{"compound": "low-density non-crystalline InGaZnO4 (mass density 5.53 g/cm³)", "system": "Zn atom (bonded to 5 O; 3.61 Å from the defect) at interstitial H (charge +1; as a hydroxyl; nearest metals Zn at 2.4 Å, In at 2.6 Å, In at 2.7 Å, Ga at 2.9 Å and In at 3.4 Å)", "method": "r²SCAN", "remark": "not checked against measurements; a learned potential made the glass; includes a lasting rearrangement of the glass; without the cell's charged background, about 0.2 eV higher per unit of positive charge; with the core hole its sign may differ", "initial-state Zn 1s core-level binding energy shift relative to the Zn average in the defect-free film [eV]": -0.19, "defect-induced initial-state shift in the Zn 1s binding energy of the same atom [eV]": -0.03}